First-principles data

Crystal  System  Method  Remark  Result
amorphous In-Ga-Zn-O (In:Ga:Zn = 1:4:1)  O atom (bonded to 1 In, 2 Ga and 1 Zn; 2.75 Å from the defect) at an O vacancy holding two H (charge +2; as one H on metal and a hydroxyl; the missing O was bonded to 3 Ga and 1 Zn; nearest metals Ga at 1.8 Å, Ga at 2.0 Å, Ga at 2.4 Å, Zn at 2.7 Å and Ga at 3.5 Å)  DFT-r2SCAN  such values missed their lab check; a learned potential made the glass  NQCC C_Q for ¹⁷O -2.63 MHz; EFG asymmetry parameter η 0.50
Ga2O3 (amorphous)  O atom (bonded to 3 Ga; 2.66 Å from the defect) at an O vacancy (charge 0; the missing O was bonded to 4 Ga; nearest metals Ga at 1.2 Å, Ga at 1.7 Å, Ga at 2.2 Å, Ga at 2.5 Å and Ga at 3.5 Å)  LAK on r2SCAN geometries  such values missed their lab check; a learned potential made the glass  NQCC C_Q for ¹⁷O 5.64 MHz
gallium zinc oxide (amorphous, 1 Ga per 1 Zn)  O atom (neighbours Ga at 1.85 Å (which has 4 O), Ga at 1.87 Å (4 O), Zn at 2.07 Å (5 O); 2.59 Å from the defect) at interstitial H (charge -1; as H on metal; nearest metals Zn at 1.7 Å, Zn at 1.7 Å, Ga at 2.6 Å, Ga at 3.0 Å and Zn at 3.4 Å)  DFT-r2SCAN  such values missed their lab check; a learned potential made the glass; the structure isn't a minimum in HSE06; usually not the lowest form at this charge  NQCC C_Q for ¹⁷O 5.60 MHz; EFG asymmetry parameter η 0.04
indium zinc oxide (amorphous, 2 In per 1 Zn)  O atom (bonded to 3 In at 2.04 to 2.12 Å) (the lower in coupling of 2 such), defect-free, quenched sample 3  DFT-r2SCAN  such values missed their lab check; a learned potential made the glass  NQCC C_Q for ¹⁷O 1.61 MHz; EFG asymmetry parameter η 0.72
indium gallium oxide (amorphous, 1 In per 2 Ga)  O atom (bonded to 3 Ga at 1.86 to 1.92 Å), defect-free, quenched sample 6  HSE06 on r2SCAN geometries  such values missed their lab check; a learned potential made the glass  NQCC C_Q for ¹⁷O 6.48 MHz
low-density a-InGaZnO4 (ρ = 5.24 g/cm³)  O atom (bonded to 1 In and 2 Ga; 3.98 Å from the defect) at interstitial H (charge +1; as a hydroxyl; nearest metals Ga at 2.4 Å, In at 2.6 Å, Zn at 2.7 Å, Ga at 2.9 Å and Zn at 3.4 Å)  DFT-r2SCAN  such values missed their lab check; a learned potential made the glass  NQCC C_Q for ¹⁷O 4.11 MHz; EFG asymmetry parameter η 0.72
indium gallium oxide (amorphous, 2 In per 1 Ga)  O atom (bonded to 2 In and 1 Ga; 3.60 Å from the defect) at an O vacancy (charge +2; the missing O was bonded to 3 Ga; nearest metals Ga at 2.2 Å, Ga at 2.5 Å, Ga at 2.6 Å, Ga at 2.8 Å and Ga at 3.1 Å)  HSE06 on r2SCAN geometries  such values missed their lab check; a learned potential made the glass; the structure isn't a minimum in HSE06  NQCC C_Q for ¹⁷O 5.24 MHz
amorphous In-Ga oxide (In:Ga = 1:1)  O atom (bonded to 2 In and 2 Ga; 2.82 Å from the defect) at interstitial H (charge -1; as a hydroxyl; nearest metals Ga at 2.6 Å, In at 2.6 Å, In at 2.6 Å, Ga at 3.1 Å and In at 3.2 Å)  HSE06 on r2SCAN geometries  such values missed their lab check; a learned potential made the glass; it may ionize in a larger cell; metals trap two of the electrons, and in HSE06 such forms are almost never as stable as charge +1; includes a lasting rearrangement of the glass  NQCC C_Q for ¹⁷O 2.14 MHz
indium zinc oxide (amorphous, 1 In per 5 Zn)  O atom (bonded to 4 Zn; 2.96 Å from the defect) at an O vacancy with one H 3.5 Å away (charge -1; as H on metal; the missing O was bonded to 1 In and 3 Zn; the metals nearest to the vacant site are In at 1.6 Å, Zn at 1.9 Å, Zn at 2.6 Å, Zn at 2.6 Å and Zn at 3.0 Å)  LAK on r2SCAN geometries  such values missed their lab check; a learned potential made the glass; metals trap two of the electrons, and in HSE06 such forms are almost never as stable as charge +1; includes a lasting rearrangement of the glass  NQCC C_Q for ¹⁷O 1.37 MHz
amorphous In-Ga-Zn-O (In:Ga:Zn = 1:2:1)  O atom (bonded to 2 Ga and 1 Zn at 1.86 to 2.02 Å), defect-free, quenched sample 7  HSE06 on r2SCAN geometries  such values missed their lab check; a learned potential made the glass; the sign means little, as η is near 1  NQCC C_Q for ¹⁷O 3.73 MHz
gallium zinc oxide (amorphous, 2 Ga per 1 Zn)  O atom (bonded to 3 Ga; 3.10 Å from the defect) at interstitial H (charge -1; as a hydroxyl; nearest metals Ga at 2.4 Å, Zn at 2.5 Å, Zn at 3.1 Å, Ga at 3.1 Å and Zn at 3.2 Å)  DFT-r2SCAN  such values missed their lab check; a learned potential made the glass; it may ionize in a larger cell; metals trap two of the electrons  NQCC C_Q for ¹⁷O 6.82 MHz; EFG asymmetry parameter η 0.24
gallium zinc oxide (amorphous, 1 Ga per 5 Zn)  O atom (bonded to 4 Zn at 1.92 to 2.08 Å), defect-free, quenched sample 5  DFT-r2SCAN  such values missed their lab check; a learned potential made the glass  NQCC C_Q for ¹⁷O 2.31 MHz; EFG asymmetry parameter η 0.42